Calculated properties

[r2SCAN meta-GGA] La2NiSn6 in Amm2: 44 component of the elastic stiffness tensor in Voigt notation = 42.2 GPa, 55 component of the elastic stiffness tensor in Voigt notation = 38.4 GPa, 66 component of the elastic stiffness tensor in Voigt notation = 53.1 GPa
[r2SCAN meta-GGA] Sr2ZnAl2 in C2/m: 46 component of the elastic stiffness tensor in Voigt notation = -2.2 GPa
[r2SCAN meta-GGA] BaGe(AsO4)2 in C2/m: 44 component of the elastic stiffness tensor in Voigt notation = 42.8 GPa, 55 component of the elastic stiffness tensor in Voigt notation = 43.3 GPa, 66 component of the elastic stiffness tensor in Voigt notation = 48.7 GPa, 15 component of the elastic stiffness tensor in Voigt notation = -19.9 GPa, 25 component of the elastic stiffness tensor in Voigt notation = -13.2 GPa, 35 component of the elastic stiffness tensor in Voigt notation = -17.8 GPa
[r²SCAN+rVV10] C4H14CdCl2N2O5S in P21: 44 component of the elastic stiffness tensor in Voigt notation = 7.4 GPa, 55 component of the elastic stiffness tensor in Voigt notation = 18.2 GPa, 66 component of the elastic stiffness tensor in Voigt notation = 9.8 GPa, 15 component of the elastic stiffness tensor in Voigt notation = 1.4 GPa, 25 component of the elastic stiffness tensor in Voigt notation = -0.4 GPa, 35 component of the elastic stiffness tensor in Voigt notation = 8.7 GPa
[r²SCAN+U] BiNiRhO6 in P42nm: 11 component of the elastic stiffness tensor in Voigt notation = 200 GPa, 12 component of the elastic stiffness tensor in Voigt notation = 153 GPa, 13 component of the elastic stiffness tensor in Voigt notation = 132 GPa, 33 component of the elastic stiffness tensor in Voigt notation = 369 GPa, 44 component of the elastic stiffness tensor in Voigt notation = 81.7 GPa, 66 component of the elastic stiffness tensor in Voigt notation = 157 GPa
[r2SCAN meta-GGA] Gd(HF)(BF4)2F in P21/m: 11 component of the elastic stiffness tensor in Voigt notation = 65.1 GPa, 12 component of the elastic stiffness tensor in Voigt notation = 30.7 GPa, 13 component of the elastic stiffness tensor in Voigt notation = 34.9 GPa, 22 component of the elastic stiffness tensor in Voigt notation = 84.8 GPa, 23 component of the elastic stiffness tensor in Voigt notation = 48.0 GPa, 33 component of the elastic stiffness tensor in Voigt notation = 71.6 GPa
[r²SCAN+U+rVV10] CsTiBr3 in C2/m: 46 component of the elastic stiffness tensor in Voigt notation = 0.0 GPa
[r2SCAN meta-GGA] Ta6O in C2/m: 46 component of the elastic stiffness tensor in Voigt notation = 2.9 GPa